First-principles data

1. wurtzite-type GaN with yttrium substituted on 8.33% of the cation sites, stress-free, one quasi-random Ga44Y4N48 cell, lowest unconstrained path found for polarization reversal in 48 formula units: HSE06 on r²SCAN+rVV10 geometries (remark: not checked against measurements) switching barrier 92.5 meV per formula unit
2. polar orthorhombic (Pca21) Hf0.5Zr0.5O2 with In on 18.8% of the cation sites and compensating vacancies on 4.69% of the O sites, stress-free, one quasi-random Hf13Zr13In6O61 cell, lowest unconstrained path found for polarization reversal in 32 formula units: r²SCAN+rVV10 (remark: not checked against measurements; the polar phase is strongly distorted; a more distorted form of the stress-free polar phase is lower; its saddle is one of uniform reversal) switching barrier 39.9 meV per formula unit
3. polar orthorhombic HfO2 containing Zr on 50% of the cation sites in a planar arrangement, adjacent cation planes normal to the a axis being filled in turn, stress-free, Hf16Zr16O64 cell, lowest unconstrained path found for polarization reversal in 32 formula units: LDA (remark: not checked against measurements) switching barrier 53.9 meV per formula unit
4. Y,Si-codoped polar orthorhombic (Pca2_1) HfO2 with Y on 6.25% and Si on 3.12% of the cation sites and compensating vacancies on 1.56% of the O sites, stress-free, one quasi-random Hf29Y2SiO63 cell, uniform polarization reversal with oxygen crossing the cation planes, through Pbcm: LDA (remark: not checked against measurements) switching barrier 142.1 meV per formula unit, energy of the reversed state relative to the start, with the dopants left in place 10.0 meV per formula unit, spontaneous polarization (half the charge switched along c) 70.3 μC/cm²
5. polar orthorhombic (Pca21) HfO2 with Ca on 3.12% of the cation sites and compensating vacancies on 1.56% of the O sites, (001) film at +3% biaxial strain, one quasi-random Hf31CaO63 cell, uniform polarization reversal with oxygen crossing the cation planes, through Pbcm: LDA (remark: not checked against measurements) switching barrier 154.2 meV per formula unit, energy of the reversed state relative to the start, with the dopants left in place -0.1 meV per formula unit, spontaneous polarization (half the charge switched along c) 68.8 μC/cm²
6. polar orthorhombic (Pca21) HfO2 with Al on 6.25% of the cation sites and compensating vacancies on 1.56% of the O sites, (111) film at +2% biaxial strain, one quasi-random Hf30Al2O63 cell, lowest unconstrained path found for polarization reversal in 32 formula units: HSE06 on r²SCAN+rVV10 geometries (remark: not checked against measurements) switching barrier 35.5 meV per formula unit
7. wurtzite AlN with 8.33% La on the cation sublattice, the La atoms filling neighboring basal planes in turn, stress-free, Al44La4N48 cell, lowest unconstrained path found for polarization reversal in 48 formula units: r²SCAN+rVV10 (remark: not checked against measurements) switching barrier 71.9 meV per formula unit
8. polar orthorhombic (Pca21) Hf0.5Zr0.5O2 with Al on 6.25% of the cation sites and compensating vacancies on 1.56% of the O sites, (001) film at 0% biaxial strain, one quasi-random Hf15Zr15Al2O63 cell, lowest unconstrained path found for polarization reversal in 32 formula units: PBEsol (remark: not checked against measurements; the saddle is unconfirmed) switching barrier 22.2 meV per formula unit
9. polar orthorhombic (Pca21) Hf0.5Zr0.5O2 with Ca on 3.12% of the cation sites and compensating vacancies on 1.56% of the O sites, (001) film at +2% biaxial strain, one quasi-random Zr16Hf15CaO63 cell, lowest unconstrained path found for polarization reversal in 32 formula units: HSE06 on r²SCAN+rVV10 geometries (remark: not checked against measurements; the path passes a structure below both polar states; its saddle is one of uniform reversal) switching barrier 7.8 meV per formula unit
10. Al,Ti-codoped polar orthorhombic (Pca2_1) HfO2 with Al on 6.25% and Ti on 3.12% of the cation sites and compensating vacancies on 1.56% of the O sites, stress-free, one quasi-random Hf29Al2TiO63 cell, uniform polarization reversal with oxygen crossing the cation planes, through Pbcm: HSE06 on r²SCAN+rVV10 geometries (remark: not checked against measurements) switching barrier 180.1 meV per formula unit
11. wurtzite GaN with Hf on 12.5% of the cation sites and compensating vacancies on 4.17% of the cation sites, stress-free, one quasi-random Ga40Hf6N48 cell, lowest unconstrained path found for polarization reversal in 48 formula units: HSE06 on r²SCAN+rVV10 geometries (remark: not checked against measurements) switching barrier 80.4 meV per formula unit
12. wurtzite-type AlN doped with titanium on 4.17% of the cation sites and carbon on 4.17% of the anion sites, stress-free, one quasi-random Al46Ti2C2N46 cell, lowest unconstrained path found for polarization reversal in 48 formula units: r²SCAN+rVV10 (remark: not checked against measurements) switching barrier 90.7 meV per formula unit
13. polar orthorhombic Hf0.5Zr0.5O2 (space group 29) with a cation-site Ce fraction of 25%, stress-free, one quasi-random Hf12Zr12Ce8O64 cell, uniform polarization reversal with oxygen crossing the cation planes, through Pbcm: r²SCAN+rVV10 (remark: not checked against measurements) switching barrier 137.9 meV per formula unit, energy of the reversed state relative to the start, with the dopants left in place 2.0 meV per formula unit, spontaneous polarization (half the charge switched along c) 76.5 μC/cm²
14. wurtzite-type Al0.83Sc0.17N with gallium substituted on 50% of the cation sites, stress-free, one quasi-random Ga24Al16Sc8N48 cell, lowest unconstrained path found for polarization reversal in 48 formula units: LDA (remark: not checked against measurements) switching barrier 93.6 meV per formula unit
15. wurtzite-type GaN with dysprosium substituted on 33.3% of the cation sites, stress-free, one quasi-random Ga32Dy16N48 cell, uniform polarization reversal through the layered hexagonal structure: r2SCAN (remark: not checked against measurements) switching barrier 269.3 meV per formula unit, energy of the reversed state relative to the start, with the dopants left in place 1.3 meV per formula unit, spontaneous polarization (half the charge switched along c) 107.6 μC/cm²
16. In/Nb co-substituted Pca2₁ ZrO2 (In on 3.12% of cation sites, Nb on 3.12% of cation sites), stress-free, one quasi-random Zr30InNbO64 cell, uniform polarization reversal with oxygen crossing the cation planes, through Pbcm: r²SCAN+rVV10 (remark: not checked against measurements) switching barrier 127.8 meV per formula unit, energy of the reversed state relative to the start, with the dopants left in place -0.1 meV per formula unit, spontaneous polarization (half the charge switched along c) 66.8 μC/cm²